GeSe (Cmcm) by rev-vdW-DF2 -> ΔHf -0.17 eV/atom; vs experimental value: GeSe (Pnma): formation enthalpy = -50.3 kJ/mol, or -0.261 eV/atom (298.15 K, fluorine combustion calorimetry)
Al3CW8 (P422) by DFT (r2SCAN) -> crystal density 15.05 g/cc, average distance from each atom to its closest neighbor 2.439 angstrom, unit cell dimension a 5.945 angstrom, lattice parameter c 4.880 angstrom, average bond length from Al to its 10 closest atoms 2.558 angstrom, average bond length from C to its 10 closest atoms 2.439 angstrom
Sc2C3N6 (C2/m) by DFT (r2SCAN) -> K0 126 GPa
HfOZr2 (Cmmm), with the lattice vectors of HfTi2O by DFT (r2SCAN) -> average distance from each atom to its closest neighbor 2.170 angstrom, avg. NN distance at the Zr site (2 neighbors) 2.122 angstrom
AlHfN4W2 (P3m1), with the lattice vectors of NbW2AlN4 by hybrid DFT (HSE06) -> density of electronic states g(E) within roughly 0.2 eV on either side of the Fermi level 0.427 states/eV per atom
Ag3HfNaS4 (P-43m) by rev-vdW-DF2 -> cell volume per atom 25.1 Å³/atom
2H-S2Ta (P6_3/mmc), [1-100] axis strained uniaxially by +1.5% by HSE06+D3(BJ) -> density of electronic states g(E) within roughly 0.2 eV on either side of the Fermi level 0.607 states/eV per atom, strain energy Es 2.416 meV/atom, uniaxial tensile stress (negative in compression) 3.016 GPa
Sc2Zr2Cu (I4/mmm) by DFT (PBEsol) -> ΔHf -0.09 eV/atom